r²SCAN predicts that AuGa3O6 (space group P2/m, no. 10) has a formation enthalpy of -1.56 eV/atom.
r²SCAN+rVV10 gives Zn4SnO5 (space group Pca21, no. 29) a formation enthalpy of -1.61 eV/atom.
r²SCAN predicts that YMoN2 (space group P4/mmm, no. 123) has a formation enthalpy of -1.20 eV/atom.
HSE06 gives Mg2FeScMo2O8 (space group Pmma, no. 51) a formation enthalpy of -2.38 eV/atom.
r²SCAN predicts that Ba3B2 (space group C2/m, no. 12) has a formation enthalpy of -0.16 eV/atom.
r²SCAN+rVV10 predicts that La2CoTiS5 (space group Pnma, no. 62) has a formation enthalpy of -1.89 eV/atom.
r²SCAN+U gives Ba2BiCoO5 (space group P-1, no. 2) a formation enthalpy of -2.08 eV/atom.
r²SCAN+rVV10 gives MoCoPd3P5 (space group Pmn21, no. 31) a formation enthalpy of -0.39 eV/atom.
r²SCAN gives GeMoO4 (space group R-3m) a formation enthalpy of -1.66 eV/atom.
r²SCAN gives Ga2RuO6 (space group Pnnm, no. 58) a formation enthalpy of -1.42 eV/atom.
r²SCAN predicts that Ga2NbO5 (space group P-1) has a formation enthalpy of -2.25 eV/atom.
r²SCAN gives CrZnP2 (space group P63/mmc, no. 194) a formation enthalpy of -0.18 eV/atom.